DFT results

| Compound | Space group | System | Theory | Remark | Work function [eV] |
|---|---|---|---|---|---|
| Ti5Ni3(110) | P4/mmm, tetragonal | 4.2 Å thick film | hybrid DFT (HSE06) | - | 3.9 |
| Rh4PtAl5 | P4/mmm | (110) surface, 8.3 Å film | WC | - | 4.7 |
| MgPdGa(10-10) | P-62m, hexagonal | 14.9 Å thick film | vdW-DF-cx | - | 4.0 |
| Zr2V3Ir(10-10) | P63/mmc, hexagonal | 4.4 Å thick film | r2SCAN+SOC | - | 3.5 |
| ScZnIn2 | - | slab cut parallel to the (001) plane, ~7 Å thick ({0001} of the parent hexagonal lattice), outermost In replaced by Mg | TM | - | 3.8 |
| SrY3In2(110) | Pmc21, orthorhombic | 14.0 Å thick film | optPBE-vdW | - | 3.5 |
| Ru2CoCu(11-20) | P-6m2, hexagonal | 7.8 Å thick film | hybrid DFT (HSE06) | doubtful | 4.2 |
| Rh3BSn(100) | I4/mcm, tetragonal | 11.4 Å thick film | r2SCAN-L | - | 4.3 |